Computed values

compound, space group, case, functional, remark, result
formation of CHCHCHCHCH(ad) from an adsorbed Cp ligand on (0001)-oriented cobalt, -, -, RPBE//rev-vdW-DF2, not checked against measurements, reaction energy (each species adsorbed separately) 0.47 eV
the gas-phase reaction Hf(CH3)2Cp2 + Si(O)(OSiH3)2 → Hf(OSi(OSiH3)2(cyclo[CHCHCHCHCH]))(CH3)2Cp, -, "second reactant: a molecular model of a silanone, which is an Si=O; surface modeled: silica", PW6B95-D3(BJ)//ωB97X-D3(BJ), not checked against measurements, "activation enthalpy at 298 K (from separated reactants, singlet path) -25.8 kJ/mol"
α-cristobalite SiO2(101) with 4.9 Si-H per nm², -, "reaction Si-H* + Ru(tmm)(CO)3 → Si-Ru(CO)3(tmm·H)* (Ru(tmm)(CO)3 = tricarbonyl(trimethylenemethane)ruthenium), 1.63 nm² cell", r²SCAN+rVV10, -, length of the new H-C bond in the product 1.08 Å; length of the new Ru-Si bond in the product 2.54 Å
BaAg, Pnma, "r2SCAN structure, axes b < c < a", r²SCAN + SOC, -, mean Fermi velocity 3.85 ×10⁵ m/s
the aqueous equilibrium [Ag(H2O)5]⁺ + C6H5N3 ⇌ [Ag(C6H5N3)(H2O)3]⁺ + 2 H2O, -, "ligand, in any protonation state: benzotriazole", DLPNO-CCSD(T)/CBS//B3LYP-D4 plus ωB97M-V/SMD solvation with no outer waters, the same calculation in ωB97M-V/SMD missed its lab check; the method's mean absolute error on like measurements is 9.5 log units; a structure keeps a stray imaginary mode, log10 of the binding constant at 25 °C 0.5
short-circuited RuAl(110)/wurtzite AlN(0001)/RuAl(110) capacitor, -, "8-cation-plane slab, RuAl in the CsCl structure epitaxially strained to the slab, atomically abrupt contacts, no domain walls", RPBE on r²SCAN+rVV10 geometries, the same calculation in HSE06 missed its lab check; the electrode is strained by up to 6.2%; an electrode reconstructed, electron barrier (interface that the polarization points away from) 2.28 eV; electron barrier (interface that the polarization points toward) 2.60 eV; hole barrier (interface that the polarization points away from) 2.07 eV; hole barrier (interface that the polarization points toward) 1.75 eV
amorphous In-Ga-Zn oxide (In:Ga:Zn = 5:1:3), -, "Ga atom (bonded to 4 O; 3.78 Å from the defect) at an O vacancy holding one H (charge +1; as H on metal; the missing O was bonded to 3 In and 1 Zn; nearest metals Zn at 1.8 Å, In at 2.2 Å, In at 2.3 Å, In at 2.5 Å and In at 3.6 Å)", LAK on r²SCAN geometries, such values missed their lab check; a learned potential made the glass, quadrupole coupling C_Q of ⁷¹Ga 14.9 MHz
wurtzite GaN, -, "migration of the arsenic interstitial, path: the lowest for long-range travel within one plane, charge +3", r2SCAN, a rival form or path lies close; not checked against measurements, migration volume (positive if pressure raises the barrier) 0.5 Å³; slope of the migration barrier with tensile biaxial strain in the (001) plane -193 meV/%; slope of the migration barrier with tensile strain under uniaxial stress along [100] (minimum over orientations) -127 meV/%; slope of the migration barrier with tensile strain under uniaxial stress along [100] (maximum over orientations) -26 meV/%
chlorine transfer from adsorbed SiClN(C(CH₃)(NCH₃))(CH₃) to the Ru/Si-terminated CsCl-type RuSi(110) surface leaving adsorbed SiN(C(CH₃)(NCH₃))(CH₃), -, -, harmonic transition-state theory on RPBE//rev-vdW-DF2, the surface itself rearranges; a lower minimum than the products' lies just after the saddle, "log10 of the backward rate constant in s⁻¹ (300 °C, per site at unit coverages) 12.4"
"Mo(CO)₆ on a β-Si₃N₄(0001) substrate with NH₂ and NH areal densities of 6.0 and 6.0 nm⁻², respectively", -, "adsorbed as the whole molecule, 0.67 per square nanometre", RPA@PBEsol//r²SCAN+rVV10, not checked against measurements, adsorption energy (negative if bound) -0.33 eV
N-covered CoSi(100) surface with Co/Si termination (atomic N adlayer), -, simulation cell of 1.17 nm² in the surface plane, r²SCAN+rVV10//rev-vdW-DF2, "not checked against measurements; the surface itself rearranges; at best metastable in rev-vdW-DF2; lies above a mixture of thinner and denser layers in rev-vdW-DF2; the energy of spin polarization is rev-vdW-DF2's; may be far too high, as forms that rebuild the surface were set aside; the slab's lower magnetic state isn't used", "mean formation energy per adsorbate (10.2 per nm², against N2(g)) 0.04 eV; mean formation energy per adsorbate (11.9 per nm², against N2(g)) 0.01 eV"
zincblende AlAs, F4̄3m, "migration of the nitrogen interstitial, path: the lowest for long-range travel, charge -1", PBEsol, not checked against measurements, migration barrier 1.36 eV; migration volume (positive if pressure raises the barrier) -4.0 Å³; slope of the migration barrier with tensile biaxial strain in the (001) plane (minimum over orientations) -48 meV/%; slope of the migration barrier with tensile biaxial strain in the (001) plane (maximum over orientations) 59 meV/%; slope of the migration barrier with tensile strain under uniaxial stress along [110] (minimum over orientations) -45 meV/%; slope of the migration barrier with tensile strain under uniaxial stress along [110] (maximum over orientations) 56 meV/%
gas-phase reaction SiF3(NEt2) → SiHF3 + EtN=CHMe, -, -, PBE0-D3(BJ), -, magnitude of the transition state's imaginary frequency 722 cm-1; C-H distance in the transition state (breaking bond) 1.843 Å; Si-N distance in the transition state (breaking bond) 1.811 Å; Si-H distance in the transition state (forming bond) 1.643 Å
clean (110) surface of molybdenum, -, "reaction HfCl4 → HfCl4* (between the inhibitors) at a full inhibitor layer of (dimethylamino)trimethylsilane (bound by SiMe3(NMe2) → SiC5H14N* + ½ H2; 2.0 per nm²), supercell area 1.54 nm², p_gas = 10 Pa", transition-state theory on optB88-vdW//r²SCAN+rVV10, "not checked against measurements; from a constrained structure, not a true saddle; the inhibitors move aside, over an unknown barrier; the top may be a constrained point on the way into the layer; with estimated vibrations", "log10 of the net rate per site in s⁻¹, ignoring competing reactions (150 °C) 1.4; log10 of the net rate per site in s⁻¹, ignoring competing reactions (250 °C) 0.4; log10 of the net rate per site in s⁻¹, ignoring competing reactions (350 °C) -1.7"
gaseous Ti(vinyl)Cl3, -, -, PBE0-D3(BJ), -, dipole moment 2.09 D; HOMO energy -8.62 eV; calculated HOMO-LUMO gap 5.34 eV; zero-point energy 119.1 kJ/mol; standard entropy at 298 K 402 J/(mol K); harmonic wavenumber of the strongest infrared band 510 cm-1
gaseous VO(OH)3, -, name: trihydroxooxovanadium, ωB97X-D3(BJ), -, Hirshfeld charge on the V atom 0.65 e; Hirshfeld charge on the lone O on the central V -0.30 e; Hirshfeld charge on each hydroxo ligand -0.12 e
interstitial S at the (10 6̄ 4̄ 1)/(8 6̄ 2̄ 9̄) asymmetric grain boundary (70°) of hcp Ru, -, "number 55 of 76 candidate sites, most stable first, ranked by a machine-learned force field, solute areal density 0.99 nm⁻²", r2SCAN, not checked against measurements, segregation energy from its most stable site in bulk Ru (negative if bound) -1.11 eV
one W atom on free-standing monolayer graphene with a single C vacancy at 6% biaxial stretching, -, -, rev-vdW-DF2 on r²SCAN+rVV10 geometries, the same calculation in r2SCAN+rVV10 missed its lab check, "binding energy (at its deepest site, against the free atom, positive if bound) 10.30 eV; energy relative to the free atom (at the transition state for passing through) -8.59 eV; energy relative to an adatom on the pristine sheet (at its deepest site) -8.67 eV; energy relative to an adatom on the pristine sheet (at the transition state for passing through) -6.96 eV"
gas-phase ion-pair formation e⁻ + In(allyl)Me → InMe⁺ + allyl⁻ + e⁻, -, -, PBE0-D3(BJ)//ωB97X-D3(BJ), not checked against measurements, thermochemical threshold energy at 0 K 7.43 eV
MoSi2, I4/mmm, "C11b structure, under a constant hydrostatic pressure of 4 GPa, in shear on (110) along [1-11], other stresses relaxed, stress and strain counted from the hydrostatic state", r2SCAN, -, true shear stress (at 1.4% shear strain) 2.84 GPa; true shear stress (at 3.5% shear strain) 7.04 GPa; true shear stress (at 7% shear strain) 13.7 GPa; true shear stress (at 10.5% shear strain) 19.8 GPa; true shear stress (at 14% shear strain) 24.9 GPa; true shear stress (at 17.5% shear strain) 28.9 GPa
an adlayer of NH on Si-terminated Mo3Si(110), -, 1.35 nm² cell, rev-vdW-DF2, the surface itself rearranges, work function (14.8 per nm²) 3.73 eV; mean Bader charge per adsorbate (14.8 per nm²) -1.25 e; work function (15.5 per nm²) 3.81 eV; mean Bader charge per adsorbate (15.5 per nm²) -1.24 e; work function (16.3 per nm²) 4.41 eV; mean Bader charge per adsorbate (16.3 per nm²) -1.22 e
the reaction CH3CHC* → CH2CHC* + H* on Ni/Si-terminated NiSi(010) (axes b < a < c), -, -, optB88-vdW//rev-vdW-DF2, the same calculation in rev-vdW-DF2 missed its lab check, activation barrier from the adsorbed reactant 0.96 eV
an N dangling bond (backed by two Si) near the interface of Si3N4 on Si(001), -, "1.6 Å into the amorphous Si3N4 from interface 2, total charge +1, reaction: N-H → bare N + H in a nearby bond", HISS + transition-state theory with a kT/h prefactor, "one path at one site in one model; the atom ends bonded to another, not bare; a carrier stays in the bands, so the reacting atoms have another charge; not checked against measurements", log10 of the zero-point-corrected reverse rate per second (at 125 °C) -3.7; log10 of the zero-point-corrected reverse rate per second (at 400 °C) 3.3
elementary step AlHCl* → AlCl* + H* at the Al/Ni-terminated (110) surface of NiAl, -, -, rev-vdW-DF2, this method missed its lab check, activation barrier from the adsorbed reactant 0.06 eV